Computed values

Formula & Symmetry & Case & Method & Near-Fermi-level density of states (DOS, window half-width ≈ 0.2 eV) [states/eV per atom] & avg. Fermi velocity vF [10⁵ m/s] & Strain energy [meV atom⁻¹] & Axial stress under uniaxial loading (tensile positive) [GPa] \\
\hline
IrAl₂ & Fm-3m & -1% [111] uniaxial strain & r²SCAN-L & 0.422 & 8.441 & 0.743 & -1.449 \\